Computed values

[MS2] AlNTiV [P-6m2, no. 187]: volume per atom = 12.3 A^3/atom